DFT results

crystal; space group; case; observed; functional; remark; result
Cl₂I₂Ta; Immm; [010]–[100] shear strain: +6.75%; -; DFT-LDA; -; calculated direct band gap 0.953 eV
Ba₂GeO₆Zr; Fm3̄m; -; -; HSE06@PBE; -; calculated direct band gap 5.841 eV
HSi; P3̄m1; biaxial ε∥ = -3%, (0001) plane; -; rev-vdW-DF2; -; calculated direct band gap 2.319 eV
CrSe2; P-3m1; +1.5% biaxial strain in the (0001) plane, other dimensions held; -; rev-vdW-DF2; -; "DOS within ~0.2 eV of EF 0.596 states/eV per atom; mean Fermi velocity ⟨vF⟩ 3.683 10⁵ m/s; spin polarisation near the Fermi level 68.50 %; maximum local spin moment 2.519 Bohr magnetons; strain energy Es 3.752 meV/atom; average in-plane stress (σxx + σyy)/2 (tensile > 0) 2.064 GPa"
BFe₂Sb; P2₁; (001) in-plane biaxial strain of +2.25%, no out-of-plane cell relaxation; -; r2SCAN meta-GGA; -; "DOS within ~0.2 eV of EF 0.474 states/eV per atom; spin polarisation near the Fermi level -42.03 %; maximum local spin moment 2.693 Bohr magnetons"
MoReS₈W₂; P6̄m2; -; -; r2SCAN meta-GGA; -; DOS within ~0.4 eV of EF 0.242 states/eV per atom
Pb₂ZrTiO₆ (lead zirconate titanate 50/50); P4mm; uniaxial strain ε = -2% along [001]; -; GGA-PBEsol; -; calculated VBM–CBM gap 2.36 eV
AlO₆Pb₂Ta; Pmm2; -; -; mBJ; -; calculated direct band gap 2.404 eV
CaMg2Bi2; P-3m1; -1% uniaxial strain along [1-100]; -; GGA-PBEsol; without LO-TO splitting; highest-frequency Γ mode without LO–TO splitting 234 1/cm
BaCaO₁₂Sb₄; P3̄1m; -; -; DFT-LDA; -; calculated direct band gap 2.951 eV
Ga₂Li₂S₃Te; -; isolated sheet; -; GGA-PBE; doubtful; DOS within ~0.2 eV of EF 0.357 states/eV per atom
wurtzite InAs; P63mc; -; "InAs (F-43m): Poisson's ratio = 0.3, Knoop hardness = 380 kgf/mm² (25 g load, orientation-dependent), longitudinal speed of sound = 4.2 km/s, transverse speed of sound = 2.35 km/s; InAs (zinc blende, F-43m): Debye temperature = 247 K"; GGA-PBE; -; "elastic stiffness c44 20.62 GPa; isotropic Poisson ratio (VRH) 0.286; Vickers hardness HV from an empirical formula 3.737 GPa; polycrystalline longitudinal elastic wave velocity vl 3.926 km s⁻¹; shear sound speed (polycrystalline) 2.149 km s⁻¹; ΘD (elastic) 231.2 K"
MoNbP₃Ta; R3; biaxial ε∥ = +1.6%, (101̄0) plane; -; GGA-PBEsol; -; mean atomic volume 15.3 A^3/atom
MoS2; -; sheet; -; HSE06 hybrid DFT; -; conduction band minimum below the vacuum level 3.91 eV
AuAl₂ (gold dialuminide); Fm3̄m; at the lattice parameters of AuGa₂; -; GGA-PBE; -; "DOS within ~0.2 eV of EF 0.319 states/eV per atom; mean Fermi velocity ⟨vF⟩ 10.89 10⁵ m/s; modulus of rigidity (Hill average) 34.63 GPa; Hill-averaged Young's modulus 89.42 GPa; elastic stiffness c11 102.5 GPa; elastic stiffness c12 55.78 GPa"
GaS₈V₄; F4̄3m; uniaxial strain ε = +2.4% along [001]; -; DFT-LDA; doubtful: the average over energy may be far from the value at the Fermi level itself, and can even change the other way; "DOS within ~0.4 eV of EF 0.507 states/eV per atom; spin polarisation near the Fermi level -13.80 %"
Ge₇Si; Amm2; uniaxial strain ε = +1% along [010]; -; HSE06 hybrid DFT; -; calculated direct band gap 0.435 eV
GaIn₃Se₄; I4̄2m; at the lattice parameters of In₃GaTe₄; -; MACE-MPA-0 (machine-learned potential); without LO-TO splitting; highest-frequency Γ mode without LO–TO splitting 217 1/cm
GeO₈SnZr₂; Cmm2; -; -; GGA-PBEsol; -; "reciprocal of the direction-averaged inverse hole effective mass 1.854 m₀; modulus of rigidity (Hill average) 97.89 GPa; Hill-averaged Young's modulus 253.7 GPa; isotropic Poisson ratio (VRH) 0.296; polycrystalline longitudinal elastic wave velocity vl 7.564 km s⁻¹"
Al2PAs; Cm; -; -; HSEsol; -; calculated VBM–CBM gap 2.05 eV
AsIn₄P₂Sb; R3m; -; -; GGA-PBE; -; mean atomic volume 29.6 A^3/atom
romarchite (tin(II) oxide); -; -; a = 3.802, c = 4.836 Å (tetragonal), density = 6.45 g/cm³ (tP4); PBE+D3(BJ); -; "unit-cell parameter a 3.838 Å; c lattice constant 4.748 Å; volumetric mass density 6.396 g/cm3; avg. NN distance rNN 2.243 Å; shortest bond length from Sn to its first coordination sphere 2.243 Å; longest Sn–X distance (X = first-shell neighbor) 2.243 Å"
BiLa₄Sb; Cmcm; -; -; AM05; doubtful: it includes the strain energy of another functional's geometry; formation energy -0.83 eV atom⁻¹
Nb2CSi; R-3m; -; -; GGA-PBEsol; -; "DOS within ~0.2 eV of EF 0.674 states/eV per atom; mean Fermi velocity ⟨vF⟩ 4.856 10⁵ m/s"